Task: estimate the MACE-MPA-0 (machine-learned potential) result for Hg2 Mg2 Se1 Te3 in R3m (remark: without LO-TO splitting).
Answer: highest zone-center phonon 273 cm-1

Q: What does DFT-LDA give for the Rh-Pt-Ni-Ga compound RhPtNiGa in F$\bar{4}$3m (remark: without LO-TO splitting)?
A: The highest zone-center phonon is 219 cm-1.